Simulation summary

4H-SiC(0001), with one OH on each top Si atom, reaction O-H* + MoCl5 → O-MoCl4* + HCl, 0.98 nm² cell / optB88-vdW//r²SCAN+rVV10 (remark: r2SCAN+rVV10 missed its lab check on barriers; a higher saddle may lie on the way; on the hexagonally stacked one of this polytype's two terraces) / reaction barrier from the adsorbed state: 0.76 eV / ΔE‡ relative to the separated reactants: 0.17 eV
α-cristobalite SiO$_{2}$(101) (Si-H coverage 4.9 nm⁻²), reaction aniline → NHPh* + H* (by N-H scission, opening one of the surface's Si-O bonds), 1.63 nm² cell / rev-vdW-DF2//r²SCAN+rVV10 (remark: r2SCAN+rVV10 missed its lab check on barriers) / reaction barrier from the adsorbed state: 1.86 eV / ΔE‡ relative to the separated reactants: 1.44 eV
SrTiO$_{3}$ glass, reaction Sr-O + H2O → Sr-OH + H-O of one molecule with one Sr-O bond, at one 2.65 Å bond picked as typical, with the attacked Sr bonded to 7 O, and the leaving O to 1 Ti and 3 Sr at angles of 101°, 116° and 125° to the bond / r²SCAN on r²SCAN+rVV10 geometries (remark: barely checked against measurements; a learned potential made the glass; other bonds change too; probably about 0.2 eV too low, to judge by coupled cluster on molecules; the search is unsure in glasses with a metal; next to no barrier is left with zero-point energy; a higher saddle may lie on the way) / activation energy relative to the molecule's lowest-energy state next to the bond: 0.02 eV
bare monoclinic HfO2(-111), ligand transfer O* + NbF5 → O-NbF4* + F*, which hands F to a top Hf atom (originally bonded to 6 O), 1.31 nm² cell / r²SCAN+rVV10 (remark: not checked against measurements; a higher saddle may lie on the way) / energy barrier from the adsorbed state: 0.45 eV / saddle-point energy relative to the separated reactants: -3.05 eV / reverse activation barrier, E$_{a}$,rev: 0.41 eV
chlorinated α-Al2O3(0001), with 5.1 terminal Cl and 5.1 bridging OH per nm², etch step *AlCl + HCl(g) → *AlCl-Cl + H (on 1 Cl) (HCl splitting its H-Cl bond), 1.37 nm² cell / RPBE//r²SCAN+rVV10 (remark: not checked against measurements) / activation energy E$_{a}$ with respect to the adsorbed reactant state: 0.60 eV / saddle-point energy relative to the separated-reactant asymptote: 1.01 eV / overall E$_{a}$ (max. rise from any state to a later state): 1.01 eV
otherwise H-covered Si(001)-2×1 under +3.0% in-plane strain, reaction Cl* + H* → HCl(g) (recombinative desorption; both atoms leave one Si atom) with both atoms from the first of two neighbouring top atoms that aren't dimerised (SiH-Cl and SiH-H), 2.51 nm² cell / ωB97M-V//r²SCAN+rVV10 with a CCSD(T) cluster correction (remark: r2SCAN+rVV10 missed its lab check on barriers) / activation energy barrier (E$_{a}$): 3.00 eV / ΔE‡_rev (adsorbed products): 0.54 eV
hydroxylated monoclinic ZrO2(-111), with 4.5 bridging OH per nm², reaction C4H12NOSi* + H2O → C4H13NOSi + OH* at a full inhibitor layer of bis(dimethylamino)dimethylsilane (bound by SiMe2(NMe2)2 + H* → SiC4H12N* + C2H7N; 2.3 per nm²), 1.33 nm² cell / optB88-vdW//r²SCAN+rVV10 (remark: r2SCAN+rVV10 missed its lab check on layers' densities and losses; a higher saddle may lie on the way) / reaction barrier from the adsorbed state: 1.50 eV / ΔE‡ relative to the separated reactants: 0.54 eV
Si$_{2}$N$_{2}$O glass, reaction Si-O + HF → Si-F + H-O of one molecule with one Si-O bond, at the bond with the lowest transition state found / rev-vdW-DF2 on r²SCAN+rVV10 geometries (remark: barely checked against measurements; a learned potential made the glass; probably about 0.2 eV too low, to judge by coupled cluster on molecules; the molecule may have easier ways to react; the attacked bond doesn't fully break) / activation energy relative to the molecule's lowest-energy state next to the bond: 0.61 eV